First-principles data

formula; space group; theory; result
MoCo3Si5; P3m1; PET-OMat-S (machine-learned potential); "second-order elastic constant C44 80.79 GPa; Poisson's ratio (Voigt–Reuss–Hill average) 0.289; longitudinal sound speed in the polycrystalline material 6.788 km s⁻¹; S-wave velocity of the polycrystalline material 3.695 km s⁻¹; elastic-constant Debye temperature TD 517.4 K"
Rh2CoNiAl4; P4mm; PBEsol+DMFT; "maximum long-time d-shell magnetic moment in the paramagnetic phase 0.305 Bohr magnetons; maximum instantaneous local moment of a d shell 1.352 Bohr magnetons; effective mass enhancement 1.374"